Simulation summary

Compound; Space group; System; Method; Remark; Result
trigonal selenium; P3121; (10-10) plane strained biaxially by -2%; r²SCAN+D3(BJ); -; "energy relative to the unstrained cell 3.151 meV/atom; mean in-plane stress, positive in tension -0.906 GPa"
MnNi4Pt; Cmmm; +1.5% strain along the [100] axis, no transverse cell relaxation; DFT-PBEsol; -; theoretical band gap 0.00 eV
ordered CuS0.25Se0.25Te0.5; P3m1; -; DFT-r2SCAN; without LO-TO splitting; top optical phonon 273 cm-1
Li5O6Rb; Imm2; -; MACE-MPA-0 (machine-learned potential); -; volume 12.3 Å³/atom